DFT results

Free holes in Nb2Ir2InSb [I-42d, No. 122] was studied in r2SCAN with spin–orbit coupling (remark: The undoped crystal's own electrons and holes change the coefficient by 10 μV/K or more up to 10¹⁸ per cm³ at 600 K and up to 10¹⁹ at 900 K, and the second set's often at heavier doping and lower temperature too. Those values, of which some even have their sign reversed, hang on the gap, and on giving electrons and holes the same relaxation time. HSE06 gives these bands a gap of 1.00 eV), where its peak τ-scaled power factor σS²/τ at 300 K equals 9.6 ×10¹⁰ W/(m K² s), its peak τ-scaled power factor σS²/τ at 600 K equals 25 ×10¹⁰ W/(m K² s) and its peak τ-scaled power factor σS²/τ at 900 K equals 39 ×10¹⁰ W/(m K² s). Electrons in Cu3VTe2Se2 [Cmm2] was studied in r2SCAN with spin–orbit coupling (remark: The undoped crystal's own electrons and holes change the coefficient by 10 μV/K or more up to 10¹⁸ per cm³ at 600 K and up to 10²⁰ at 900 K, and the second set's often at heavier doping and lower temperature too. Those values, of which some even have their sign reversed, hang on the gap, and on giving electrons and holes the same relaxation time. r2SCAN usually makes a gap too narrow), where its peak τ-scaled power factor σS²/τ at 300 K equals 16 ×10¹⁰ W/(m K² s), its peak τ-scaled power factor σS²/τ at 600 K equals 32 ×10¹⁰ W/(m K² s) and its peak τ-scaled power factor σS²/τ at 900 K equals 40 ×10¹⁰ W/(m K² s). N-type carriers in Bi2OS2 [Cmc2_1, No. 36] was studied in HSE06 with spin–orbit coupling, where its peak thermoelectric power factor per relaxation time at 300 K for a thermopower magnitude of 100 μV/K or more equals 2.6 ×10¹⁰ W/(m K² s) and its peak thermoelectric power factor per relaxation time at 600 K for a thermopower magnitude of 100 μV/K or more equals 6.8 ×10¹⁰ W/(m K² s). Within r2SCAN with spin–orbit coupling, free holes in Y2CrN4 [P2_1/m, No. 11] is found to have a peak τ-scaled power factor σS²/τ at 300 K of 10 ×10¹⁰ W/(m K² s), a peak τ-scaled power factor σS²/τ at 600 K of 20 ×10¹⁰ W/(m K² s) and a peak τ-scaled power factor σS²/τ at 900 K of 25 ×10¹⁰ W/(m K² s). Holes in zinc-blende AlP [F-43m] was studied in HSE06 with spin–orbit coupling, where its peak τ-scaled power factor σS²/τ at 300 K equals 21 ×10¹⁰ W/(m K² s), its peak τ-scaled power factor σS²/τ at 600 K equals 58 ×10¹⁰ W/(m K² s) and its peak τ-scaled power factor σS²/τ at 900 K equals 100 ×10¹⁰ W/(m K² s). Within r2SCAN with spin–orbit coupling, holes in SrBPO5 [P3121] is found to have a peak τ-scaled power factor σS²/τ at 300 K of 16 ×10¹⁰ W/(m K² s), a peak τ-scaled power factor σS²/τ at 600 K of 25 ×10¹⁰ W/(m K² s) and a peak τ-scaled power factor σS²/τ at 900 K of 28 ×10¹⁰ W/(m K² s). Within HSE06 with spin–orbit coupling, electrons in AlAsO4 [P3121] is found to have a peak τ-scaled power factor σS²/τ at 300 K of 2.9 ×10¹⁰ W/(m K² s), a peak τ-scaled power factor σS²/τ at 600 K of 8.1 ×10¹⁰ W/(m K² s) and a peak τ-scaled power factor σS²/τ at 900 K of 14 ×10¹⁰ W/(m K² s). Within r2SCAN with spin–orbit coupling, n-type carriers in Na3AgO2 [Ibam, No. 72] is found to have a peak τ-scaled power factor σS²/τ at 300 K of 3.5 ×10¹⁰ W/(m K² s), a peak τ-scaled power factor σS²/τ at 600 K of 9.7 ×10¹⁰ W/(m K² s) and a peak τ-scaled power factor σS²/τ at 900 K of 18 ×10¹⁰ W/(m K² s). Within r2SCAN with spin–orbit coupling, free holes in BiMg2O2(PO4) [Cmcm, No. 63] is found to have a peak τ-scaled power factor σS²/τ at 300 K of 22 ×10¹⁰ W/(m K² s), a peak τ-scaled power factor σS²/τ at 600 K of 37 ×10¹⁰ W/(m K² s) and a peak τ-scaled power factor σS²/τ at 900 K of 41 ×10¹⁰ W/(m K² s). Free holes in magnesium hydrogen selenite [P2_1/c, No. 14] was studied in HSE06 with spin–orbit coupling (remark: The holes are so heavy that they may hop rather than move in bands, which the calculation assumes), where its peak τ-scaled power factor σS²/τ at 300 K equals 9.8 ×10¹⁰ W/(m K² s), its peak τ-scaled power factor σS²/τ at 600 K equals 9.1 ×10¹⁰ W/(m K² s) and its peak τ-scaled power factor σS²/τ at 900 K equals 7.7 ×10¹⁰ W/(m K² s). Within r2SCAN with spin–orbit coupling, free holes in thallium metavanadate [Pbcm, No. 57] is found to have a peak τ-scaled power factor σS²/τ at 300 K of 19 ×10¹⁰ W/(m K² s), a peak τ-scaled power factor σS²/τ at 600 K of 32 ×10¹⁰ W/(m K² s) and a peak τ-scaled power factor σS²/τ at 900 K of 34 ×10¹⁰ W/(m K² s). Within HSE06 with spin–orbit coupling, free holes in BaCu2F8 [C2, No. 5] (remark: The holes are so heavy that they may hop rather than move in bands, which the calculation assumes) is found to have a peak τ-scaled power factor σS²/τ at 300 K of 10 ×10¹⁰ W/(m K² s), a peak τ-scaled power factor σS²/τ at 600 K of 15 ×10¹⁰ W/(m K² s) and a peak τ-scaled power factor σS²/τ at 900 K of 15 ×10¹⁰ W/(m K² s). Within HSE06 with spin–orbit coupling, electrons in PbIF [P4/nmm] is found to have a peak τ-scaled power factor σS²/τ at 300 K of 8.4 ×10¹⁰ W/(m K² s), a peak τ-scaled power factor σS²/τ at 600 K of 24 ×10¹⁰ W/(m K² s) and a peak τ-scaled power factor σS²/τ at 900 K of 38 ×10¹⁰ W/(m K² s). Within HSE06 with spin–orbit coupling, holes in CsAs3O8 [C2/c] is found to have a peak τ-scaled power factor σS²/τ at 300 K of 6.4 ×10¹⁰ W/(m K² s), a peak τ-scaled power factor σS²/τ at 600 K of 8.9 ×10¹⁰ W/(m K² s) and a peak τ-scaled power factor σS²/τ at 900 K of 8.8 ×10¹⁰ W/(m K² s). Within r2SCAN with spin–orbit coupling, electrons in Sc2(CO3)3 [I213] (remark: The electrons are so heavy that they may hop rather than move in bands, which the calculation assumes) is found to have a peak τ-scaled power factor σS²/τ at 300 K of 8.0 ×10¹⁰ W/(m K² s), a peak τ-scaled power factor σS²/τ at 600 K of 8.0 ×10¹⁰ W/(m K² s) and a peak τ-scaled power factor σS²/τ at 900 K of 7.5 ×10¹⁰ W/(m K² s). N-type carriers in InSbTe3 [R3m, No. 160] was studied in r2SCAN with spin–orbit coupling (remark: The undoped crystal's own electrons and holes change the coefficient by 10 μV/K or more up to 10¹⁹ per cm³ at 300 K, up to 10²⁰ at 600 K and up to 10²⁰ at 900 K, and the second set's often at heavier doping and lower temperature too. Those values hang on the overlap, and on giving electrons and holes the same relaxation time. r2SCAN can close a real gap. HSE06 gives these bands a gap of 0.12 eV), where its peak τ-scaled power factor σS²/τ at 300 K equals 20 ×10¹⁰ W/(m K² s), its peak τ-scaled power factor σS²/τ at 600 K equals 56 ×10¹⁰ W/(m K² s) and its peak τ-scaled power factor σS²/τ at 900 K equals 85 ×10¹⁰ W/(m K² s). Within HSE06 with spin–orbit coupling, n-type carriers in BaCaMgSb2 [Cmc2_1, No. 36] is found to have a peak τ-scaled power factor σS²/τ at 300 K of 3.5 ×10¹⁰ W/(m K² s), a peak τ-scaled power factor σS²/τ at 600 K of 9.6 ×10¹⁰ W/(m K² s) and a peak τ-scaled power factor σS²/τ at 900 K of 20 ×10¹⁰ W/(m K² s). Free holes in Ag2MgSnS4 [P-42m, No. 111] was studied in r2SCAN with spin–orbit coupling (remark: The undoped crystal's own electrons and holes change the coefficient by 10 μV/K or more up to 10¹⁹ per cm³ at 900 K, and the second set's often at heavier doping and lower temperature too. Those values hang on the gap, and on giving electrons and holes the same relaxation time. r2SCAN usually makes a gap too narrow. HSE06 gives these bands a gap of 1.58 eV), where its peak thermoelectric power factor per relaxation time at 300 K for a thermopower magnitude of 100 μV/K or more equals 15 ×10¹⁰ W/(m K² s). Within r2SCAN with spin–orbit coupling, free holes in RbHoSe2 [R-3m, No. 166] is found to have a peak τ-scaled power factor σS²/τ at 300 K of 4.3 ×10¹⁰ W/(m K² s), a peak τ-scaled power factor σS²/τ at 600 K of 11 ×10¹⁰ W/(m K² s) and a peak τ-scaled power factor σS²/τ at 900 K of 20 ×10¹⁰ W/(m K² s). Electrons in ZnGeSe2 [P3m1] was studied in HSE06 with spin–orbit coupling, where its peak thermoelectric power factor per relaxation time at 300 K for a thermopower magnitude of 100 μV/K or more equals 7.6 ×10¹⁰ W/(m K² s). Within r2SCAN with spin–orbit coupling, n-type carriers in Sb2OTe2 [C2/m, No. 12] (remark: The undoped crystal's own electrons and holes change the coefficient by 10 μV/K or more up to 10¹⁹ per cm³ at 300 K, up to 10²⁰ at 600 K and up to 10²⁰ at 900 K, and the second set's often at heavier doping and lower temperature too. Those values hang on the gap, and on giving electrons and holes the same relaxation time. r2SCAN usually makes a gap too narrow. HSE06 gives these bands a gap of 0.35 eV) is found to have a peak τ-scaled power factor σS²/τ at 300 K of 16 ×10¹⁰ W/(m K² s), a peak τ-scaled power factor σS²/τ at 600 K of 28 ×10¹⁰ W/(m K² s) and a peak τ-scaled power factor σS²/τ at 900 K of 34 ×10¹⁰ W/(m K² s). Within HSE06 with spin–orbit coupling, n-type carriers in indium gallium zinc oxide [R3m, No. 160] is found to have a peak τ-scaled power factor σS²/τ at 300 K of 2.1 ×10¹⁰ W/(m K² s), a peak τ-scaled power factor σS²/τ at 600 K of 5.7 ×10¹⁰ W/(m K² s) and a peak τ-scaled power factor σS²/τ at 900 K of 10 ×10¹⁰ W/(m K² s). N-type carriers in Cu2ZrSe2S [C2/m, No. 12] was studied in HSE06 with spin–orbit coupling, where its peak thermoelectric power factor per relaxation time at 300 K for a thermopower magnitude of 100 μV/K or more equals 6.2 ×10¹⁰ W/(m K² s). Within r2SCAN with spin–orbit coupling, free holes in cubic double perovskite BYNO is found to have a peak τ-scaled power factor σS²/τ at 300 K of 35 ×10¹⁰ W/(m K² s), a peak τ-scaled power factor σS²/τ at 600 K of 61 ×10¹⁰ W/(m K² s) and a peak τ-scaled power factor σS²/τ at 900 K of 74 ×10¹⁰ W/(m K² s).